DFT results

Formula & Symmetry & Method & Mean distance from Ag to its 6 nearest neighbours [Å] & Mean distance from Na to its 6 nearest neighbours [Å] \\
\hline
monoclinic Na₂Ag₃F₄Br & Cm & r2SCAN & 2.602 & 2.472 \\